Simulation summary

Q: What does r2SCAN give for Pd3SnSb2 in P21/m?
A: The worst-axis ρ0λ is 23.5 ×10⁻¹⁶ Ω m².

Q: What does r2SCAN+rVV10 give for Sn4PdSe3 in Pm, no. 6?
A: The worst-axis ρ0λ is 480 ×10⁻¹⁶ Ω m².

Task: estimate the r2SCAN result for Zn3NiY3Ge2 in P-62m, no. 189.
Answer: worst-axis ρ0λ 27.7 ×10⁻¹⁶ Ω m²

Q: What does r2SCAN give for Ni2MnV in P4/mmm, no. 123?
A: The worst-axis ρ0λ is 17.0 ×10⁻¹⁶ Ω m² and the degree of transport spin polarisation is -35 %.

Q: What does r2SCAN give for Zn3Rh4Mo in P4/mmm, no. 123?
A: The worst-axis ρ0λ is 24.5 ×10⁻¹⁶ Ω m².

Task: estimate the r2SCAN result for In2Cd2PtIrLi2 in P-4m2, no. 115.
Answer: worst-axis ρ0λ 11.7 ×10⁻¹⁶ Ω m²

Task: estimate the r2SCAN result for TaTi3C2 in R-3m, no. 166.
Answer: worst-axis ρ0λ 13.1 ×10⁻¹⁶ Ω m²

Q: What does r2SCAN give for Zn2LaBaSi2 in P-3m1, no. 164?
A: The worst-axis ρ0λ is 84.8 ×10⁻¹⁶ Ω m².

Task: estimate the r2SCAN result for Al5Pd3Y2 in Ibam, no. 72.
Answer: worst-axis ρ0λ 47.0 ×10⁻¹⁶ Ω m²

Q: What does r2SCAN+rVV10 give for In2Se in I41/amd, no. 141?
A: The worst-axis ρ0λ is 45.2 ×10⁻¹⁶ Ω m².

Task: estimate the r2SCAN+rVV10 result for SnCuSbTe3 in P21/m, no. 11.
Answer: worst-axis ρ0λ 313 ×10⁻¹⁶ Ω m²

Task: estimate the r2SCAN result for AuPd12Mg3 in P4/mmm, no. 123.
Answer: worst-axis ρ0λ 10.3 ×10⁻¹⁶ Ω m²